| Formula | Symmetry | Theory | Result |
|---|---|---|---|
| ScHfAu4Si2 | Amm2 | DFT (r2SCAN) | largest Si–ligand distance in the first coordination shell 2.975 Å |
| In2 Nb5 Sn1 | I4/mmm | SevenNet-l3i5 (machine-learned potential) | formation energy from the elements -0.05 eV/atom |